First-principles data

We ran DFT (r2SCAN) on Zn3HgSe2Te2 in Pmm2 (uniaxial strain ε = +1.5% along [100]) and found that its calculated band gap Eg is 0.8 eV.

We ran DFT-PBEsol on rutile (TiO2) (+0.75% equibiaxial strain in (001)) and found that its reciprocal of the direction-averaged inverse hole effective mass is 3.904 mₑ, its energy difference ΔE with respect to the unstrained lattice is 1.324 meV atom⁻¹ and its mean in-plane stress (negative in compression) is 2.683 GPa. As measured, unstrained TiO2 (anatase, I41/amd) has a hole mass of 0.8 m_e.